Calculated properties

Calculations on hexagonal KInO2 (space group No. 194) (+2% (11-20) biaxial strain) with r²SCAN+D4 (remark: without LO-TO splitting) yield a highest zone-center phonon frequency of 509 cm⁻¹.
With PBEsol, we obtain for tetragonal HfPt2 (space group No. 139) (remark: without LO-TO splitting) a highest zone-center phonon frequency of 153 cm⁻¹.
Calculations on monoclinic MgCd2BeTe4 (space group No. 6) with PBEsol (remark: without LO-TO splitting) yield a highest zone-center phonon frequency of 428 cm⁻¹.
With PBEsol, we obtain for orthorhombic NiCuAl (space group No. 74) (at the lattice parameters of TiCuAl) (remark: without LO-TO splitting) a highest zone-center phonon frequency of 506 cm⁻¹.
Calculations on tetragonal GaAl4N2P3 (space group No. 119) (+0.8% (001) biaxial strain) with SG4 (remark: without LO-TO splitting) yield a highest zone-center phonon frequency of 566 cm⁻¹.
Calculations on cubic Ca2Ta2O7 (space group No. 227) (uniaxial [111] strain of -4.5%) with r2SCAN (remark: without LO-TO splitting) yield a highest zone-center phonon frequency of 975 cm⁻¹.
With LDA, we obtain for monoclinic GaCl2I (space group No. 12) (under 3 GPa pressure) (remark: without LO-TO splitting) a highest zone-center phonon frequency of 423 cm⁻¹.
With PBEsol, we obtain for B19 TiNi (remark: without LO-TO splitting) a highest zone-center phonon frequency of 266 cm⁻¹.
Calculations on rhombohedral Na3MnH6 (space group No. 148) (-3.6% (11-20) biaxial strain) with PBEsol (remark: without LO-TO splitting) yield a highest zone-center phonon frequency of 1849 cm⁻¹.
With PBEsol, we obtain for tetragonal Ca2AuAl7 (space group No. 99) (remark: without LO-TO splitting) a highest zone-center phonon frequency of 405 cm⁻¹.
Calculations on InGa3P2Sb2 (space group R3m) (on the lattice of InGa3As2Sb2) with PET-OMat-S (machine-learned potential) (remark: without LO-TO splitting) yield a highest zone-center phonon frequency of 317 cm⁻¹.
With PBEsol, we obtain for hexagonal NaBrF2 (space group No. 194) (uniaxial [0001] strain of -1%) (remark: without LO-TO splitting) a highest zone-center phonon frequency of 524 cm⁻¹.